With vdW-DF, we obtain for Ag substituting for Ir in BaIrNiSi2 (I-4m2) (1 in 5) (remark: doubtful: it includes the strain energy of another functional's geometry) a substitutional energy of 1.95 eV. Calculations on Ti substituting for Zr in Zr2Ni2Au (P4/mbm) (1 in 12) with rMS-RPBEl (remark: doubtful: it includes the strain energy of another functional's geometry) yield a substitutional energy of 0.39 eV. With optPBE-vdW, we obtain for Ge substituting for C in HfTa2AlC2 (P63/mmc) (1 in 16) (remark: doubtful: it includes the strain energy of another functional's geometry) a substitutional energy of 4.35 eV. With optB88-vdW, we obtain for an I substitutional on Se (site 3 of 7) in W2Nb2Se7Te (P1, triclinic) (1 out of 14) (remark: doubtful: it includes the strain energy of another functional's geometry) a substitutional energy of 0.24 eV. Calculations on Si substituting for Ga in Hf3Ta2Ga3 (P63/mcm) (1 in 12) with r²SCAN+SOC (remark: doubtful: it includes the strain energy of another functional's geometry) yield a substitutional energy of -0.93 eV. With vdW-DF, we obtain for a K substitutional on La (3-fold site) in Pt2La7Te2 (Imm2, orthorhombic) (1 out of 21) (remark: doubtful: it includes the strain energy of another functional's geometry) a substitutional energy of 0.80 eV. With SevenNet-l3i5 (machine-learned potential), we obtain for a B substitutional on C (site 4 of 6) in V3NbTa4C8 (Pmm2, orthorhombic) (1 out of 16) a substitutional energy of 0.29 eV. With AM05, we obtain for a S substitutional on O (next to 2 H and 1 Se) in CaH4SeO6 (C2/c, monoclinic) (1 out of 12) (remark: doubtful: it includes the strain energy of another functional's geometry) a substitutional energy of 2.37 eV. With HSE06, we obtain for a vanadium substitutional on As in Cu3AsS4 (P-43m, cubic) (1 out of 4) a substitutional energy of -2.54 eV. Calculations on an Au substitutional on Ag in Cu3AgLa2 (Fmmm, orthorhombic) (1 out of 6) with r²SCAN yield a substitutional energy of -1.19 eV. With r²SCAN+SOC, we obtain for Ag substituting for Rh (next to 10 Ir and 2 Rh) in Ir5Rh3 (Cmmm) (1 in 12) (remark: doubtful: it includes the strain energy of another functional's geometry) a substitutional energy of 1.66 eV. Calculations on Pd substituting for Nb in Nb (Im-3m) (1 in 32) with r²SCAN yield a substitutional energy of -0.69 eV. Calculations on a Lu substitutional on La in Au3LaAs2 (P-1, triclinic) (1 out of 4) with HSE06 (remark: doubtful: it includes the strain energy of another functional's geometry) yield a substitutional energy of 1.32 eV. With GGA-PBEsol, we obtain for O substituting for N (next to 3 Mo and 3 W) in WMo2CrN4 (P-6m2) (1 in 16) a substitutional energy of -0.22 eV. With r²SCAN-L, we obtain for a Ga substitutional on Si (site 4 of 5) in Ta3Si5C8 (Pm, monoclinic) (1 out of 10) (remark: doubtful: it includes the strain energy of another functional's geometry) a substitutional energy of 0.12 eV. With r²SCAN+rVV10, we obtain for a Mo substitutional on Cd in cinnabar-type cadmium telluride (P3121, trigonal) (1 out of 12) (remark: doubtful: it includes the strain energy of another functional's geometry) a substitutional energy of 2.56 eV.